Computed values

Q: What does PBEsol give for monoclinic (P21/c) HfO2 with Al on 3.12% of the cation sites and H on 1.56% of the anion sites (stress-free, one quasi-random Hf31AlO63H cell)?
A: The tr(ε^S)/3 (static, relative) is 17.9, the lowest principal low-frequency permittivity at constant strain, electronic plus ionic is 14.7, the intermediate principal clamped static permittivity ε^S is 18.6 and the greatest principal value of the static relative permittivity tensor at zero strain change is 20.3.

Task: estimate the LDA result for m-ZrO2 (P21/c) with 12.5 cat.% Ce filling consecutive cation layers one by one along the polar phase's a axis (stress-free, Zr28Ce4O64 cell).
Answer: tr(ε^S)/3 (static, relative) 21.1, lowest principal low-frequency permittivity at constant strain, electronic plus ionic 17.5, intermediate principal clamped static permittivity ε^S 21.8 and greatest principal value of the static relative permittivity tensor at zero strain change 23.9

Task: estimate the r2SCAN result for Mg/Mo co-substituted ZrO2 (monoclinic, P21/c) with cation fractions of 6.25% and 6.25%, respectively (stress-free, one quasi-random Zr28Mg2Mo2O64 cell).
Answer: tr(ε^S)/3 (static, relative) 22.0, lowest principal low-frequency permittivity at constant strain, electronic plus ionic 17.4, intermediate principal clamped static permittivity ε^S 23.5 and greatest principal value of the static relative permittivity tensor at zero strain change 25.1

Q: What does LDA give for tetragonal P42/nmc Hf0.5Zr0.5O2 with Al substituting 3.12% of the cation sites and H substituting 1.56% of the anion sites (stress-free, one quasi-random Zr16Hf15AlO63H cell) (remark: the same calculation in r2SCAN+rVV10 missed its lab check; the cell is held, and may deform if free; functionals disagree widely)?
A: The tr(ε^S)/3 (static, relative) is 40.8, the lowest principal low-frequency permittivity at constant strain, electronic plus ionic is 20.7, the intermediate principal clamped static permittivity ε^S is 50.1 and the greatest principal value of the static relative permittivity tensor at zero strain change is 51.7.

Task: estimate the r2SCAN+rVV10 result for monoclinic (P21/c) Hf0.5Zr0.5O2 with Tm on 6.25% of the cation sites and compensating vacancies on 1.56% of the O sites (stress-free, one quasi-random Hf15Zr15Tm2O63 cell).
Answer: tr(ε^S)/3 (static, relative) 18.0, lowest principal low-frequency permittivity at constant strain, electronic plus ionic 15.2, intermediate principal clamped static permittivity ε^S 18.7 and greatest principal value of the static relative permittivity tensor at zero strain change 20.1

Q: What does r2SCAN+rVV10 with PBEsol's Born charges and ε∞ give for perovskite BaTiO3 with 1 Nb for Ti and 1 N for O in 8 formula units (lowest arrangement found, stress-free, space group Cm, pseudocubic axes a ≤ b ≤ c, single domain at 0 K and fixed strain) (remark: this method missed its lab check; the cell is polar, so this may be a frozen ferroelectric's response)?
A: The avg. static dielectric constant κ is 50.3, the εa(0) is 61.5, the εb(0) is 61.5 and the static relative permittivity along the c axis is 27.8.

Q: What does r2SCAN+rVV10 give for polar orthorhombic (Pca21) Hf0.5Zr0.5O2 with La on 6.25% of the cation sites, Y on 6.25% of the cation sites and compensating vacancies on 3.12% of the O sites (stress-free, one quasi-random Hf14Zr14La2Y2O62 cell)?
A: The tr(ε^S)/3 (static, relative) is 24.2, the static relative permittivity εr along the long axis a at constant strain is 21.2, the static dielectric tensor component ε22 at constant strain is 24.8 and the static relative permittivity εr along the polar c-axis at constant strain is 26.5.

Task: estimate the PBEsol result for perovskite BaZrO3 with 1 Bi for Ba and 1 Na for Ba in 8 formula units (lowest arrangement found, stress-free, space group Pm, pseudocubic axes a ≤ b ≤ c, single domain at 0 K and fixed strain) (remark: the same calculation in r2SCAN+rVV10 missed its lab check; a very soft mode makes the permittivity uncertain along one axis; the cell is polar, so this may be a frozen ferroelectric's response; its force constants are noisier than usual).
Answer: avg. static dielectric constant κ 51.8, εa(0) 46.8, εb(0) 59.5 and static relative permittivity along the c axis 49.1

Task: estimate the LDA result for Mg/Ta co-substituted ZrO2 (monoclinic, P21/c) with cation fractions of 6.25% and 12.5%, respectively (stress-free, one quasi-random Zr26Ta4Mg2O64 cell).
Answer: tr(ε^S)/3 (static, relative) 20.0, lowest principal low-frequency permittivity at constant strain, electronic plus ionic 16.4, intermediate principal clamped static permittivity ε^S 20.7 and greatest principal value of the static relative permittivity tensor at zero strain change 22.8

Q: What does r2SCAN give for monoclinic (P21/c) HfO2 with Y on 12.5% of the cation sites, Ge on 6.25% of the cation sites and compensating vacancies on 3.12% of the O sites (stress-free, one quasi-random Hf26Y4Ge2O62 cell)?
A: The tr(ε^S)/3 (static, relative) is 17.3, the lowest principal low-frequency permittivity at constant strain, electronic plus ionic is 14.8, the intermediate principal clamped static permittivity ε^S is 17.8 and the greatest principal value of the static relative permittivity tensor at zero strain change is 19.3.

Q: What does r2SCAN+rVV10 give for monoclinic (P21/c) Hf0.5Zr0.5O2 with Al on 6.25% of the cation sites and P on 6.25% of the cation sites (stress-free, one quasi-random Hf14Zr14Al2P2O64 cell) (remark: a more distorted form of the stress-free monoclinic phase is lower)?
A: The tr(ε^S)/3 (static, relative) is 17.5, the lowest principal low-frequency permittivity at constant strain, electronic plus ionic is 15.0, the intermediate principal clamped static permittivity ε^S is 17.4 and the greatest principal value of the static relative permittivity tensor at zero strain change is 20.1.

Task: estimate the r2SCAN+rVV10 with PBEsol's Born charges and ε∞ result for the 8-formula-unit perovskite CaTiO3 cell containing 1 In and 1 Ta in place of Ti atoms (lowest arrangement found, stress-free, space group P1, pseudocubic axes a ≤ b ≤ c, single domain at 0 K and fixed strain) (remark: this method missed its lab check; the cell is polar, so this may be a frozen ferroelectric's response; r2SCAN+rVV10 overestimates undoped CaTiO3's permittivity).
Answer: avg. static dielectric constant κ 123, εa(0) 158, εb(0) 118 and static relative permittivity along the c axis 94.3

Task: estimate the r2SCAN+rVV10 result for Ca/Mo co-substituted HfO2 (monoclinic, P21/c) with cation fractions of 3.12% and 3.12%, respectively (stress-free, one quasi-random Hf30CaMoO64 cell).
Answer: tr(ε^S)/3 (static, relative) 18.1, lowest principal low-frequency permittivity at constant strain, electronic plus ionic 14.7, intermediate principal clamped static permittivity ε^S 19.0 and greatest principal value of the static relative permittivity tensor at zero strain change 20.7

Task: estimate the LDA result for P21/c-phase ZrO2 with 6.25% of the cation sites taken by La and 3.12% of the anion sites taken by Cl (stress-free, one quasi-random Zr30La2O62Cl2 cell).
Answer: tr(ε^S)/3 (static, relative) 20.5, lowest principal low-frequency permittivity at constant strain, electronic plus ionic 17.3, intermediate principal clamped static permittivity ε^S 21.3 and greatest principal value of the static relative permittivity tensor at zero strain change 22.8

Q: What does LDA give for rutile TiO2 with 3 V for Ti and 1 Li for Ti in 16 formula units (lowest arrangement found, stress-free, space group Cm, the ideal rutile cell's axes a ≤ b, single domain at 0 K and fixed strain) (remark: the same calculation in r2SCAN+rVV10 missed its lab check; functionals disagree on whether it's polar; the cell is polar, so this may be a frozen ferroelectric's response; undoped rutile TiO2 comes out much too soft)?
A: The avg. static dielectric constant κ is 178, the εa(0) is 189, the εb(0) is 189 and the static relative permittivity along the c axis is 156.

Task: estimate the r2SCAN+rVV10 with PBEsol's Born charges and ε∞ result for a B1-MgO/B1-ZnO (111) superlattice (1 and 1 cation planes in turn, stress-free, space group R-3m, pseudocubic axes a ≤ b ≤ c, single domain at 0 K and fixed strain) (remark: not checked against measurements; r2SCAN+rVV10 misses the rise in permittivity seen in real (Be,Mg)O films).
Answer: avg. static dielectric constant κ 14.6, out-of-plane static relative permittivity 13.2, εa(0) 14.6, εb(0) 14.6 and static relative permittivity along the c axis 14.6

Q: What does r2SCAN+rVV10 give for t-phase Hf0.75Zr0.25O2 (P42/nmc) with 6.25% Gd (cation-site basis) and 1.56% compensating O vacancies (O-site basis) (stress-free, one quasi-random Hf23Zr7Gd2O63 cell) (remark: this method missed its lab check)?
A: The tr(ε^S)/3 (static, relative) is 52.8, the lowest principal low-frequency permittivity at constant strain, electronic plus ionic is 21.7, the intermediate principal clamped static permittivity ε^S is 55.4 and the greatest principal value of the static relative permittivity tensor at zero strain change is 81.3.

Task: estimate the PBEsol result for (Al, Li)-codoped rock-salt MgO (1 Al and 1 Li replacing Mg, 16 formula units) (lowest arrangement found, stress-free, space group I4/mmm, pseudocubic axes a ≤ b ≤ c, single domain at 0 K and fixed strain) (remark: the same calculation in r2SCAN+rVV10 missed its lab check; r2SCAN+rVV10 misses the rise in permittivity seen in real (Be,Mg)O films).
Answer: avg. static dielectric constant κ 10.9, εa(0) 10.9, εb(0) 10.9 and static relative permittivity along the c axis 10.8

Q: What does LDA give for P21/c-phase Hf0.5Zr0.5O2 with 3.12% of the cation sites taken by Ga and 1.56% of the anion sites taken by F (stress-free, one quasi-random Zr16Hf15GaO63F cell)?
A: The tr(ε^S)/3 (static, relative) is 18.3, the lowest principal low-frequency permittivity at constant strain, electronic plus ionic is 15.0, the intermediate principal clamped static permittivity ε^S is 19.2 and the greatest principal value of the static relative permittivity tensor at zero strain change is 20.7.

Q: What does PBEsol give for La/Sb co-substituted anatase TiO2 with 1 La and 1 Sb on the Ti sublattice per 16 f.u. (lowest arrangement found, stress-free, space group P1, the ideal anatase cell's axes a ≤ b, single domain at 0 K and fixed strain) (remark: the same calculation in r2SCAN+rVV10 missed its lab check; functionals give different space groups; the cell is polar, so this may be a frozen ferroelectric's response)?
A: The avg. static dielectric constant κ is 42.3, the εa(0) is 41.1, the εb(0) is 60.4 and the static relative permittivity along the c axis is 25.4.

Task: estimate the r2SCAN+rVV10 with PBEsol's Born charges and ε∞ result for the Ca4Hf3O10 member of the Ruddlesden-Popper homologous series ((001) film at +2% biaxial strain, space group P21/c, the ideal Ruddlesden-Popper cell's axes a ≤ b, single domain at 0 K and fixed strain) (remark: not checked against measurements; the Ruddlesden-Popper cell can't hold tilts that may lower it).
Answer: avg. static dielectric constant κ 24.9, out-of-plane ε(0) 19.2, εa(0) 27.8, εb(0) 27.8 and static relative permittivity along the c axis 19.2

Q: What does PBEsol give for a rutile TiO2 supercell of 16 formula units with 3 Ti replaced by B and another 1 B added interstitially (lowest arrangement found, stress-free, space group P1, the ideal rutile cell's axes a ≤ b, single domain at 0 K and fixed strain) (remark: the same calculation in r2SCAN+rVV10 missed its lab check; the rutile cell can't hold a distortion that may lower it; the cell is polar, so this may be a frozen ferroelectric's response; undoped rutile TiO2 comes out much too soft)?
A: The avg. static dielectric constant κ is 77.6, the εa(0) is 84.7, the εb(0) is 85.8 and the static relative permittivity along the c axis is 62.3.

Q: What does LDA give for Pca2₁ Hf0.5Zr0.5O2 with 12.5% Ti on the cation sites ((111) film at -2% biaxial strain, one quasi-random Hf14Zr14Ti4O64 cell) (remark: not checked against measurements)?
A: The tr(ε^S)/3 (static, relative) is 24.4, the out-of-plane static dielectric constant at fixed strain is 26.0, the one third of the trace of the optical dielectric tensor is 5.64, the static relative permittivity εr along the long axis a at constant strain is 21.6, the static dielectric tensor component ε22 at constant strain is 26.6 and the static relative permittivity εr along the polar c-axis at constant strain is 25.0.

Q: What does HSE06 give for t-phase HfO2 (P42/nmc) with 18.8% Eu (cation-site basis) and 4.69% compensating O vacancies (O-site basis) (stress-free, one quasi-random Hf26Eu6O61 cell) (remark: the same calculation in r2SCAN+rVV10 missed its lab check; the tetragonal cell is distorted, and is tetragonal only on average; nearer to cubic than to tetragonal)?
A: The tr(ε^S)/3 (static, relative) is 25.4, the lowest principal low-frequency permittivity at constant strain, electronic plus ionic is 22.6, the intermediate principal clamped static permittivity ε^S is 25.0 and the greatest principal value of the static relative permittivity tensor at zero strain change is 28.6.